{"formula": "Ti2Ni5Pd", "sg": "C222", "xc": "RPA@r2SCAN", "mixing energy relative to TiPd3 and TiNi3 in the I4/mmm structure [meV atom⁻¹]": 38.14}